First-principles data

Within PBEsol on rescaled r2SCAN geometries, one additional He atom incorporated in an amorphous Ta<sub>2</sub>N matrix (in one cell, at the most stable site, with nearby atoms Ta 1.98, N 2.37, Ta 2.50 Å away, without zero-point energy) (remark: not checked against measurements; a most stable site has a host atom moved to another place, and a lower one may have been missed; a learned potential made the glass) is found to have an E<sub>s</sub> at the lowest-energy site per atom, relative to gas-phase He of 1.35 eV.

one additional B atom incorporated in an amorphous Ti<sub>35</sub>Al<sub>15</sub>N<sub>50</sub> matrix (in one cell, at the most stable site, with nearby atoms N 1.52, Al 2.17, Ti 2.28, Ti 2.45, Ti 2.56, Ti 2.57, Ti 2.67 Å away, without zero-point energy) was studied in DFT-r2SCAN (remark: not checked against measurements; a most stable site has a host atom moved to another place, and a lower one may have been missed; a learned potential made the glass), where its E<sub>sol</sub> per atom at the most stable site, α-rhombohedral B reference equals 0.14 eV.

Within DFT-r2SCAN, one additional Cl atom incorporated in an amorphous TiN matrix (ensemble average over cells, no zero-point contribution) (remark: not checked against measurements; the glass itself settled at a site, which makes this unsure; a most stable site has a host atom moved to another place, and a lower one may have been missed; a site's energy may be too low, if the glass itself settled; a learned potential made the glass) is found to have an incorporation energy per atom at the most stable site (Cl<sub>2</sub> gas reference) of -1.92 eV.

Within PBEsol on rescaled r2SCAN geometries, one additional B atom incorporated in an amorphous Ti<sub>35</sub>Si<sub>22</sub>N<sub>43</sub> matrix (ensemble average over cells, no zero-point contribution) (remark: not checked against measurements; a most stable site has a host atom moved to another place, and a lower one may have been missed; a learned potential made the glass) is found to have an E<sub>sol</sub> per atom at the most stable site, α-rhombohedral B reference of -0.15 eV.

one additional B atom incorporated in an amorphous TiSi matrix (in one cell, at the most stable site, with nearby atoms Si 2.11, Si 2.15, Si 2.19, Ti 2.30, Ti 2.32, Si 2.37, Ti 2.39, Ti 2.47, Ti 2.77 Å away, without zero-point energy) was studied in RPBE on rescaled r2SCAN geometries (remark: not checked against measurements; a learned potential made the glass), where its E<sub>sol</sub> per atom at the most stable site, α-rhombohedral B reference equals -0.69 eV.

an extra Cl atom in amorphous Ti35Al15N50 (in one cell, at the most stable site, with nearby atoms Al 2.30, Ti 2.59, Ti 2.60, Al 2.77 Å away, without zero-point energy) was studied in DFT-r2SCAN (remark: not checked against measurements; a site's energy may be too low, if the glass itself settled; a cell of the glass isn't fully settled; a most stable site has a host atom moved to another place, and a lower one may have been missed; a learned potential made the glass), where its incorporation energy per atom at the most stable site (Cl<sub>2</sub> gas reference) equals -2.11 eV.